Simulation summary

Calculations on a nanosheet of InCl (indium chloride) with LDA yield an electron affinity of 2.6 eV.
With PBE, we obtain for a nanosheet of ordered Bi2Te1.5Se1.5 (in-plane ε_xx = ε_yy = +2.25%) a hole mass (harmonic mean over directions) of 1.999 m_e.
With SevenNet-0 (machine-learned potential), we obtain for intermetallic RuPd in #221 an energy relative to the P4/mmm structure of 230.3 meV/atom.
With HSE06@PBE, we obtain for Ge2As2Te5 in P-3m1 (+1.5% biaxial strain in the (0001) plane) (remark: doubtful: the step to a band edge, which was taken from another method's bands, may not hold here) a computed band gap of 0.5 eV.
Calculations on SbB5N6 in #187 with PBE+D3(BJ) yield an energy of formation of 0.7 eV/atom.
With PBE0, we obtain for ordered MoSe0.5Te1.5 in #156 (uniaxial strain ∥ [0001]: -0.8%) a computed band gap of 1.6 eV.
Calculations on GeBi3SbS7 in #156 with rVV10 yield a hole mass (harmonic mean over directions) of 0.398 m_e.
With revPBE, we obtain for δ-H4NBr an energy of formation of -0.6 eV/atom. Experiment gives H4NBr (solid, Pm-3m) a formation enthalpy of -270.8 kJ/mol (298 K).
Calculations on Ta5WN6 (tantalum tungsten nitride) in #25 with revTPSS yield a density of states within about 0.4 eV of the Fermi level of 0.202 states/eV per atom.
With SevenNet-l3i5+D3(BJ) (machine-learned potential), we obtain for Cs2TlBiBr6 (cesium thallium bismuth bromide) in #225 (-2.25% equibiaxial strain in (001)) an energy relative to the unstrained cell of 6.373 meV/atom and a mean in-plane stress, positive in tension of -1.167 GPa.
Calculations on Pb2GeS3 in #164 (+2.4% equibiaxial strain in (0001)) with PBEsol yield a strain normal to the (0001) plane of -2.367 %.
Calculations on Mg4CdZnO6 (magnesium cadmium zinc oxide) in #10 (pressurized to 8 GPa) with LDA (remark: doubtful: the cell isn't fully relaxed) yield a computed band gap of 2.6 eV.